At the DD-r2SCANH level, ordered Mg0.75Zn0.25Se in Amm2 (+2% biaxial strain in the (010) plane, other dimensions held) shows a computed direct band gap of 3.804 eV.
According to r²SCAN, ordered Al0.5Ga0.5P in P-4m2 (4 + 4 superlattice) has a density of 3.227 g/cm3, an average nearest-neighbor distance ⟨d_NN⟩ of 2.366 Å, a lattice constant a of 3.865 Å, a cell length c of 21.85 Å, an average distance from Ga to its 4 nearest neighbors of 2.364 Å and an average distance from Al to its 4 nearest neighbors of 2.369 Å.
According to HSE06, Ag2CuSbS4 in I-42m has a computed direct band gap of 0.950 eV.
According to HSE06, ordered Na0.5Li0.5Cl0.5Br0.5 in Pmm2 has an average volume per atom of 27.4 Å^3/atom.
According to PBEsol, ordered Mg0.5Zn0.5Se0.5Te0.5 in R3m (+0.8% biaxial strain in the (0001) plane) has an average volume per atom of 27.5 Å^3/atom.
At the EAM (force field) level, intermetallic Al3W2Mo in P2/m shows an average volume per atom of 17.0 Å^3/atom.
At the M06-2X level, NaBeAs (sodium beryllium arsenide) in P-6m2 shows a computed direct band gap of 4.022 eV.
According to HISS, Mo4N3 (molybdenum nitride) in I4/mmm (on the lattice of Nb4N3) has a density of electronic states g(E) within roughly 0.2 eV on either side of the Fermi level of 0.665 states/eV per atom.
According to PBEsol+DMFT, ScTiIr2 in Cmmm (on the lattice of ScHfIr2) has a max. long-lived d moment (PM state) of 0.144 μ_B, a largest instantaneous d-electron local moment of 1.560 μ_B and a quasi-particle mass in units of the bare band mass of 1.109.
At the r²SCAN level, Ni3C (nickel carbide) in R-3c (+1.2% biaxial strain in the (0001) plane) shows a strain perpendicular to the (0001) plane of -1.302 %.
At the SOGGA level, intermetallic NbPt2Cu in P4/mmm shows a formation energy from the elements of -0.30 eV per atom.
According to HSE06, PtPdSi (platinum palladium silicide) in F-43m has an average volume per atom of 15.2 Å^3/atom.